{"formula": "bare (010) surface of NiSi (space group Pnma, b < a and b < c)", "case": "Cl atom (bonded to W, and to Ni of the surface) of intact adsorbed WOCl4, areal coverage of 0.89 per square nanometer", "xc": "RPBE ΔSCF on r2SCAN+rVV10 geometries", "remark": "not checked against measurements; the thin slab distorts; the surface is metastable, as it has a lower form; at best metastable, as a reacted form is lower", "Cl 2p3/2 XPS chemical shift referenced to Cl bonded to W in the free WOCl4 molecule after addition of the adsorbate-free surface's work function [eV]": -2.70}
{"formula": "F-terminated amorphous Al2O3 (7.2 F nm⁻²)", "case": "Cl atom (bonded to Al; one of 2 alike) of intact adsorbed AlCl3, areal coverage of 0.90 per square nanometer", "xc": "HSE06 ΔSCF on r2SCAN+rVV10 geometries", "remark": "not checked against measurements; one small patch, and a learned potential made the glass; the surface is metastable, as it has a lower form; a bond of the surface opens", "Cl 2p3/2 core-level shift (CLS) from the line of Cl bound to Al in gas-phase AlCl3 [eV]": -1.29}